At the PET-OMat-S (machine-learned potential) level, As replacing S (As_S) (site 2 of 4) in Zn3Mg3S4Te2 (P3m1) (on 1 of 12 sublattice sites) shows a substitution energy of 1.67 eV. According to mBEEF, Au substituting for Hg in K2HgSnSe4 (I-42m) (1 in 4) (remark: doubtful: it includes the strain energy of another functional's geometry) has a substitution energy of 1.29 eV. According to mBEEF, Hf substituting for Ta in Ti5Ta (P-62m) (1 in 6) (remark: doubtful: it includes the strain energy of another functional's geometry) has a substitution energy of -0.24 eV. At the DFT (r2SCAN) level, Ga replacing In (Ga_In) (site 2 of 2) in Al5In2As5Sb2 (Cm) (on 1 of 6 sublattice sites) shows a substitution energy of -0.11 eV.